{"formula": "dimerized Si0.5Ge0.5(100)-(2×1) with all dimer atoms singly capped by hydrogen", "case": "etch step (*Ge)(*GeH)(*Si)SiH + H2O2(g) → (*GeH)(*Si)SiH(OH) + *Ge(OH) (H2O2 breaking the Si-Ge back bond), central Si, starting bonds to H/Si/Ge/Ge = 1.49/2.36/2.40/2.45 Å, dissociation of the 2.40 Å bond, 1.22 nm² per cell", "xc": "RPBE//r²SCAN+rVV10", "remark": "not checked against measurements; one random arrangement of the alloy", "reaction energy (from the separated reactants to the product) [eV]": -2.79}
{"formula": "Si₂=N• dangling bond with added F near the polar-face Si3N4/Al0.25Ga0.75N interface", "case": "1.8 Å into amorphous Si3N4 from interface 2 (N face, (000-1), of Al0.25Ga0.75N)", "xc": "HISS", "remark": "one site in one model; the site was built around H, so may be tight; a lower structure may be missing; the passivant doesn't stay bonded at the defect; the defect moves or rebonds away from this site; not checked against measurements", "passivation reaction energy (negative if exothermic) exchanging atoms with F2 molecules (Fermi level at mid-gap of Al0.25Ga0.75N) [eV]": -1.75, "passivation reaction energy (negative if exothermic) from HF, releasing 1/2 H2 (Fermi level at mid-gap of Al0.25Ga0.75N) [eV]": 1.29}
{"formula": "cubic ZrN", "sg": "Fm-3m", "case": "Fe_i", "xc": "optB86b-vdW on r²SCAN geometries", "remark": "not checked against measurements", "solution energy (against bulk Fe) [eV]": 6.28}
{"formula": "ZrHfO4", "sg": "Pc", "case": "(H_i + W_Hf) complex, overall spin moment 2 μB when the defect charge is +1, 1 μB when it is 0, metastable arrangement when it is 0", "xc": "HISS", "remark": "the host also self-traps holes; such values missed their lab check", "vertical emission energy if radiative (hole capture at charge 0) [eV]": 4.31}
{"formula": "polar orthorhombic (Pca21) HfO2 with Sr on 3.12% of the cation sites and Ta on 6.25% of the cation sites", "case": "stress-free, one quasi-random Hf29Ta2SrO64 cell, single domain, axis 1 the long one and 3 along the polarization as counted from fluorite", "xc": "HSE06", "remark": "not checked against measurements", "piezoelectric constant e33 [C/m²]": -1.31, "piezoelectric constant e31 [C/m²]": -2.07, "piezoelectric constant e32 [C/m²]": -1.43, "piezoelectric constant e15 [C/m²]": -0.30, "piezoelectric constant e24 [C/m²]": 0.59}
{"formula": "non-crystalline In–Ga–Zn oxide with [In]:[Ga]:[Zn] = 2:3:1", "case": "O atom (bonded to 1 In, 1 Ga and 2 Zn; 2.67 Å from the defect) at interstitial H (charge -1; as H on metal; nearest metals In at 1.7 Å, Zn at 2.7 Å, Zn at 2.9 Å, Ga at 3.3 Å and Ga at 3.8 Å)", "xc": "r2SCAN", "remark": "such values missed their lab check; a learned potential made the glass; usually not the lowest form at this charge; includes a lasting rearrangement of the glass", "quadrupole coupling C_Q of ¹⁷O [MHz]": -1.57, "field-gradient asymmetry η": 0.63}
{"formula": "Zr(CH3O)(MeCp)(CH3) adsorbed on Si-terminated ZrSi2(021) (axes c < a < b)", "xc": "optB88-vdW//rev-vdW-DF2", "remark": "the same calculation in rev-vdW-DF2 missed its lab check", "formation energy (against Zr(s), CH4(g), H2O(g) and H2(g)) [eV]": 3.45}
{"formula": "m-HfO2", "case": "(V_O + Nb_Hf) complex, charge -3, spin 1, on the O site with 3 Hf at a mean 2.08 Å, about C1 symmetry, nucleus: O with 2 Hf at 1.98 to 2.05 Å and 1 Nb at 2.17 Å, 2.17 Å from the atom with the most spin", "xc": "r²SCAN on HSE06 geometries", "remark": "the ground state is unsure", "quadrupole coupling eQVzz/h of ¹⁷O [MHz]": -1.23, "net spin on the atom (in its Voronoi cell) [electrons]": 0.055}